formula, space group, functional, result
Zr2NbVN4, P3m1, PBEsol, bulk modulus K 291 GPa
K3Rb3TeS2Se3, R3, PBEsol, cell volume per atom 35.6 Å³ per atom
BaCaF4, Cmcm, r2SCAN, effective mass of electrons 0.67 m0
Hf2Mg3, R-3m, LDA, cell volume per atom 21.4 Å³ per atom